Q: What does r²SCAN give for MgZnO2 (C2/m) (+3% biaxial strain in the (001) plane, other dimensions held)?
A: The hole eff. mass (directional harmonic avg.) is 1.074 m0, the E_strained − E_unstrained is 21.28 meV/atom and the average in-plane normal stress (+ tensile, − compressive) is 11.43 GPa.